First-principles data

PBE run on Si5Ge3Sn2 (Cm), P substituting for Si (site 4 of 5), 1 in 15 finished: unit cell dimension a = 7.109 Å, lattice constant b = 4.086 Å, unit cell dimension c = 16.86 Å, average bond length at the dopant site (4 nearest neighbors) = 2.515 Å, change in cell volume per atom = -0.154 %
r2SCAN run on trigonal SnGe (P-3m1, no. 164) finished: unit cell dimension a = 4.325 Å, unit cell dimension c = 14.20 Å
r2SCAN run on MgMnO3 (R-3) finished: unit cell dimension a = 4.930 Å, unit cell dimension c = 13.69 Å [experiment: a = 4.945, c = 13.73 Å (ilmenite, 298 K)]
PBE run on cubic AlP, As_{P} center, site fraction 1/27 finished: unit cell dimension a = 5.521 Å, average bond length at the dopant site (4 nearest neighbors) = 2.450 Å, change in cell volume per atom = 0.436 %
PBEsol run on trigonal TaNbMo2Co8 (P3m1, no. 156), Cr_{Mo} center (next to 12 Co, 3 Mo and 1 Ta), site fraction 1/6 finished: unit cell dimension a = 4.649 Å, unit cell dimension c = 7.597 Å, average bond length at the dopant site (16 nearest neighbors) = 2.728 Å, change in cell volume per atom = -0.407 %
r2SCAN run on cubic AgSn2 (Fm-3m, no. 225), Al_{Sn} center, site fraction 1/16 finished: unit cell dimension a = 6.703 Å, average bond length at the dopant site (4 nearest neighbors) = 2.773 Å, change in cell volume per atom = -1.612 %
r2SCAN run on trigonal In2AlN3 (P3m1, no. 156), Ge_{Al} center (site 2 of 2), site fraction 1/6 finished: unit cell dimension a = 3.404 Å, unit cell dimension c = 16.74 Å, average bond length at the dopant site (4 nearest neighbors) = 1.988 Å, change in cell volume per atom = 1.141 %
PBE run on rhombohedral Si2CGe (R3m, no. 160) finished: unit cell dimension a = 3.414 Å, unit cell dimension c = 18.17 Å
PBE run on tetragonal HfTi3 (P4/mmm, no. 123) finished: unit cell dimension a = 2.999 Å, unit cell dimension c = 8.314 Å, ρ = 7.155 g/cm3, average nearest-neighbor distance = 2.924 Å, shortest interatomic distance d_min = 2.899 Å
PBE+D3(BJ) run on trigonal MoVSSe3 (P3m1, no. 156) finished: unit cell dimension a = 3.249 Å, unit cell dimension c = 12.30 Å
PBEsol run on δ-WN (P-6m2, no. 187), Mo_{W} center, doped with 5.56% molybdenum finished: unit cell dimension a = 2.847 Å, unit cell dimension c = 2.870 Å, average bond length at the dopant site (6 nearest neighbors) = 2.209 Å, change in cell volume per atom = -0.025 %
PBEsol run on Mg6S2Se3Te (P3m1) finished: unit cell dimension a = 4.190 Å, unit cell dimension c = 20.49 Å